gaseous GeMe3(OCH2CF3), name: trimethyl(2,2,2-trifluoroethoxy)germane / ωB97M-V//ωB97X-D3(BJ) (remark: the ion is at best metastable) / Ge 4p AO contribution to the excess-electron MO (optimized anion) 41 % / Ge 4s AO contribution to the excess-electron MO (optimized anion) 16 % / C 2p AO contribution to the excess-electron MO (optimized anion) 12 % / O 2p AO contribution to the excess-electron MO (optimized anion) 11 % / H 1s AO contribution to the excess-electron MO (optimized anion) 7 % / C 2s AO contribution to the excess-electron MO (optimized anion) 4 %
gaseous GeMe(vinyl), name: methyl(vinyl)germanium / ωB97M-V//ωB97X-D3(BJ) / Ge 4p AO contribution to the excess-electron MO (optimized anion) 78 % / C 2p AO contribution to the excess-electron MO (optimized anion) 18 % / rms radius of the anion orbital holding the extra electron after geometry relaxation 2.2 angstrom
gaseous GeMeBr2, name: dibromo(methyl)germanium / ωB97M-V//ωB97X-D3(BJ) / Ge 4p AO contribution to the excess-electron MO (optimized anion) 33 % / Br 4p AO contribution to the excess-electron MO (optimized anion) 27 % / Ge 4s AO contribution to the excess-electron MO (optimized anion) 22 % / C 2p AO contribution to the excess-electron MO (optimized anion) 12 % / rms radius of the anion orbital holding the extra electron after geometry relaxation 2.1 angstrom
gaseous GeH(OMe), name: hydrido(methoxo)germanium / ωB97M-V//ωB97X-D3(BJ) / Ge 4p AO contribution to the excess-electron MO (optimized anion) 91 % / O 2p AO contribution to the excess-electron MO (optimized anion) 6 % / rms radius of the anion orbital holding the extra electron after geometry relaxation 2.1 angstrom
gaseous GeH2(CF3), name: dihydrido(trifluoromethyl)germanium / ωB97M-V//ωB97X-D3(BJ) / Ge 4p AO contribution to the excess-electron MO (optimized anion) 64 % / Ge 4s AO contribution to the excess-electron MO (optimized anion) 20 % / H 1s AO contribution to the excess-electron MO (optimized anion) 9 % / rms radius of the anion orbital holding the extra electron after geometry relaxation 1.8 angstrom
gaseous GeF(NH2)2, name: diamidofluorogermanium / ωB97M-V//ωB97X-D3(BJ) / Ge 4p AO contribution to the excess-electron MO (optimized anion) 38 % / Ge 4s AO contribution to the excess-electron MO (optimized anion) 27 % / N 2p AO contribution to the excess-electron MO (optimized anion) 19 % / F 2p AO contribution to the excess-electron MO (optimized anion) 6 % / H 1s AO contribution to the excess-electron MO (optimized anion) 5 % / rms radius of the anion orbital holding the extra electron after geometry relaxation 1.8 angstrom